* ScKSeTe (R3m), (11-20) surface, 6.1 Å thick film: HSE06 hybrid DFT surface energy γ 0.49 J m-2
* Ir4CuAl5 (P4/mmm), (101) surface, 8.8 Å film: SevenNet-0 (machine-learned potential) surface energy γ 2.18 J m-2
* PtNi4Cu4 (I4/mmm), (110) surface, 10.7 Å film: EAM (force field) surface energy γ 1.63 J m-2
* Y6As5Bi (C2/m), (010) surface, 12.4 Å thick film: optB88-vdW (remark: doubtful: it includes the strain energy of another functional's geometry) surface energy γ 1.57 J m-2
* ZnAgPO4 (I-4), (100) surface, 12.8 Å thick film: SevenNet-0 (machine-learned potential) surface energy γ 0.48 J m-2
* MgHfCuZn (F-43m), (110) surface, 4.5 Å film: MACE-MPA-0 (machine-learned potential) surface energy γ 1.09 J m-2
* orthorhombic Cu2BaS2, (001) surface, 5.1 Å thick film: DFT (PBEsol) surface energy γ 0.63 J m-2
* LaAg4Al2 (I4/mmm), (100) surface, 10.4 Å film: DFT (PBEsol) surface energy γ 1.25 J m-2
* ordered Sr0.5Ca0.5Ag (P4/mmm), (110) surface, 8.0 Å thick film: DFT-LDA (remark: doubtful: it includes the strain energy of another functional's geometry) surface energy γ 0.81 J m-2
* NiCr4V5 (P4/mmm), (110) surface, 4.1 Å thick film: PET-OMAD-S (machine-learned potential) surface energy γ 2.72 J m-2
* AuMoV2 (P4/nmm), (100) surface, 9.2 Å thick film: BEEF-vdW (remark: doubtful: it includes the strain energy of another functional's geometry) surface energy γ 2.29 J m-2
* Al3Rh (P6_3/mmc), (0001) surface, 3.9 Å thick film: BLYP (remark: doubtful: it includes the strain energy of another functional's geometry) surface energy γ 1.06 J m-2
* Al2Ir3Mn (P-3m1), (10-10) surface, 11.0 Å thick film: DFT (PBEsol) surface energy γ 2.65 J m-2
* Be2CaN2 (I4/mcm), (100) surface, 8.3 Å thick film: HSE06 hybrid DFT surface energy γ 2.51 J m-2
* Rh3Ru (I4/mmm), (100) surface, 7.5 Å thick film: DFT (PBEsol) surface energy γ 3.04 J m-2
* Mo2WNb3 (Cm), (010) surface, 4.8 Å thick film: DFT (PBEsol) surface energy γ 3.30 J m-2
* CuSrBaGe (R3m), (11-20) surface, 6.5 Å thick film: optB88-vdW (remark: doubtful: it includes the strain energy of another functional's geometry) surface energy γ 0.60 J m-2
* HgNaPS4 (I-4), (100) surface, 6.3 Å thick film: HISS (remark: doubtful: it includes the strain energy of another functional's geometry) surface energy γ 0.12 J m-2
* HfNbSn (I4/mmm), (001) surface, 22.7 Å film: r2SCAN meta-GGA surface energy γ 1.20 J m-2
* TiCuGeSi (P4/nmm), (100) surface, 10.8 Å film: DFT (PBEsol) surface energy γ 2.07 J m-2
* Ag2SnSSe2 (Cmc21), (010) surface, 7.2 Å film: rMS-RPBEl (remark: doubtful: it includes the strain energy of another functional's geometry) surface energy γ 0.02 J m-2
* Y3PdAl3Si2 (P-62m), (10-10) surface, 17.8 Å film: r2SCAN meta-GGA surface energy γ 1.25 J m-2
* SnAg2RaS4 (I222), (010) surface, 3.6 Å thick film: HSE06 hybrid DFT surface energy γ 0.22 J m-2
* In3GaP3Sb (Amm2), (010) surface, 16.7 Å film: HSE06 hybrid DFT surface energy γ 0.71 J m-2
* Sc2BaS3 (P-3m1), (11-20) surface, 3.8 Å thick film: SevenNet-0 (machine-learned potential) surface energy γ 0.41 J m-2
* Cr4V3 (R3m), (11-20) surface, 4.0 Å thick film: HISS (remark: doubtful: it includes the strain energy of another functional's geometry) surface energy γ 3.45 J m-2
* LaSrAsS (R3m), (11-20) surface, 4.3 Å thick film: N12-SX (remark: doubtful: it includes the strain energy of another functional's geometry) surface energy γ 0.78 J m-2
* CuBa2LiP2 (P-6m2), (11-20) surface, 6.4 Å thick film: HISS (remark: doubtful: it includes the strain energy of another functional's geometry) surface energy γ 0.79 J m-2
* SnGa2In (P4/nmm), (100) surface, 4.9 Å thick film: DFT (PBEsol) surface energy γ 0.46 J m-2
* CrV3 (P4/mmm), (110) surface, 8.2 Å thick film: DFT (PBEsol) surface energy γ 2.86 J m-2
* orthorhombic SnTi3, (110) surface, 5.0 Å thick film: r2SCAN+D3(BJ)+SOC (remark: doubtful: it includes the strain energy of another functional's geometry) surface energy γ 1.96 J m-2
* PdBaP (P-6m2), (11-20) surface, 6.2 Å thick film: PET-MAD-S 1.6 (machine-learned potential) surface energy γ 0.88 J m-2